DFT (r2SCAN) predicts that La6ScY (space group P4/mmm) has a plasma frequency of 3.06 eV, a rms Fermi velocity of 3.34 ×10⁵ m/s, a resistivity times mean free path of 18.6 ×10⁻¹⁶ Ω m², a lowest plasma frequency of 1.95 eV, a highest plasma frequency of 3.48 eV and a resistivity times mean free path along best axis of 14.4 ×10⁻¹⁶ Ω m².
DFT (r2SCAN) gives CaGaPtSn (space group Cmc21) a plasma frequency of 4.38 eV, a rms Fermi velocity of 7.51 ×10⁵ m/s, a resistivity times mean free path of 20.2 ×10⁻¹⁶ Ω m², a lowest plasma frequency of 3.91 eV, a highest plasma frequency of 5.17 eV and a resistivity times mean free path along best axis of 14.6 ×10⁻¹⁶ Ω m².